With r2SCAN+rVV10 with HSE06 band edges, we obtain for Va(O) in orthorhombic arsenic dioxide (Pnma) (4c site (0.41, 0.25, 0.44), most favorable growth conditions for this defect) (remark: further charges may be stable; From another starting structure this defect rearranged the whole cell, so a lower form exists, its energies are upper limits, and its levels may be wrong) a formation energy in the 0 charge state with the Fermi level at the valence band maximum of 0.33 eV.

Calculations on P(S) in rhombohedral potassium lanthanum sulfide (R-3m) (in the growth regime where the defect forms most readily) with r2SCAN+rVV10 with HSE06 band edges yield a formation energy in the +3 charge state with the Fermi level at the valence band maximum of -1.32 eV, a formation energy in the +2 charge state with the Fermi level at the valence band maximum of -0.36 eV, a formation energy in the 0 charge state with the Fermi level at the valence band maximum of 1.30 eV and a formation energy in the -1 charge state with the Fermi level at the valence band maximum of 3.05 eV.